r2SCAN+rVV10 predicts that the MgF2 (100)/LiRhO2 (10-14) interface, fit 2 has a work per unit area to separate the interface into two free surfaces of 0.949 J/m2, a shortest interatomic distance across the interface of 1.83 angstrom and an interfacial dipole shift of 1.15 eV. r2SCAN+rVV10 with HSE06 band edges gives CdI2/PtTeSe bilayer (remark: this method failed a lab check: barrier for holes) a valence band offset (bottom layer relative to the top layer) of 1.06 eV. r2SCAN meta-GGA predicts that tetragonal Pa2YC3 (I4_1/amd, tetragonal) has a mean atomic volume of 16.6 A^3/atom. r2SCAN+rVV10 predicts that the tetragonal ZrO2 (001)/Cr2O3 (0001) interface has a work per unit area to separate the interface into two free surfaces of 0.722 J/m2, a shortest interatomic distance across the interface of 1.96 angstrom and an interfacial dipole shift of 0.723 eV. a dielectric-dependent hybrid+SOC gives PbTiO3/CaSn0.5Ge0.5O3 on LaAl0.5Ga0.5O3(001) a valence band offset (first layer relative to the second layer) of 1.97 eV, a calculated E_g(first layer) of 2.24 eV and a calculated E_g(second layer) of 4.90 eV. r2SCAN meta-GGA gives tetragonal HfInTe (P4/nmm, tetragonal) a B_0 of 89 GPa. r2SCAN+rVV10 predicts that Ni(001) on HfO2(210) (polar orthorhombic hafnia structure) (remark: this method failed a lab check: a work of adhesion's change between two substrates) has a reversible work per unit area to separate the interface into two free surfaces of 1.67 J/m2, a work of adhesion W_ad (at most 2γ_metal) of 1.67 J/m2 and a contact angle of 115 deg. r2SCAN+rVV10 with HSE06 band edges gives a film of CaSe (100) on BaHfN2 (001), fit 2 a valence band offset (film relative to the substrate) of -1.52 eV and a conduction band offset (film relative to the substrate) of -0.819 eV.